compound  case  method  remark  result
V_O near the m-HfO₂(001)/a-SiO₂ interface  6.0 Å into the amorphous SiO2 from interface 1, total charge 0, reaction: Si-Si + a free H atom → Si• + H-Si, or a bridge of H  RPBE + transition-state theory with a kT/h prefactor  one path at one site in one model; not checked against measurements  log₁₀ of the forward reaction rate (s⁻¹) including zero-point energy at 125 °C 11.0; log₁₀ of the forward reaction rate (s⁻¹) including zero-point energy at 400 °C 12.0; common logarithm of the zero-point-corrected back-reaction rate in s⁻¹ at 125 °C 3.7; common logarithm of the zero-point-corrected back-reaction rate in s⁻¹ at 400 °C 7.7
zirconium-doped wurtzite GaN (18.8% of the cation sites) with 6.25% compensating cation vacancies  stress-free, Ga₃₆Zr₉N₄₈ SQS supercell, one configuration, monodomain  PBEsol  the same calculation in r2SCAN+rVV10 missed its lab check  piezoelectric strain coefficient d33 3.8 pm/V; piezoelectric strain coefficient d31 -1.4 pm/V; piezoelectric strain coefficient d15 -5.6 pm/V; film piezoelectric modulus d33,f under substrate clamping, along c 2.85 pm/V